Computed values

formula; space group; functional; result
YNi12B6; R-3m; r²SCAN; "electron occupation of the 4d subshell per yttrium atom 1.9; barycentre of the filled part of the Y 4d band referenced to the Fermi energy -3.17 eV; electron occupation of the 3d subshell per nickel atom 8.8; barycentre of the filled part of the Ni 3d band referenced to the Fermi energy -2.52 eV; electron occupation of the 2p subshell per boron atom 2.7; barycentre of the filled part of the B 2p band referenced to the Fermi energy -4.71 eV"
Sc4Pd2CuZn; R-3m, no. 166; r²SCAN; "electron occupation of the 3d subshell per scandium atom 1.9; barycentre of the filled part of the Sc 3d band referenced to the Fermi energy -2.01 eV; electron occupation of the 4d subshell per palladium atom 9.3; barycentre of the filled part of the Pd 4d band referenced to the Fermi energy -3.66 eV; electron occupation of the 3d subshell per copper atom 9.7; barycentre of the filled part of the Cu 3d band referenced to the Fermi energy -3.29 eV"
brookite titania; -; r²SCAN; "electron occupation of the 3d subshell per titanium atom 1.9; mean energy of the filled titanium 3d states measured from the valence band edge -3.33 eV; electron occupation of the 2p subshell per oxygen atom 4.9; mean energy of the filled oxygen 2p states measured from the valence band edge -2.46 eV"
GdY2PdPt2In3; Amm2, no. 38; r²SCAN; "electron occupation of the 4d subshell per palladium atom 9.3; barycentre of the filled part of the Pd 4d band referenced to the Fermi energy -3.37 eV; electron occupation of the 5d subshell per platinum atom 9.0; barycentre of the filled part of the Pt 5d band referenced to the Fermi energy -3.33 eV; electron occupation of the 5s subshell per indium atom 1.1; barycentre of the filled part of the In 5s band referenced to the Fermi energy -5.88 eV"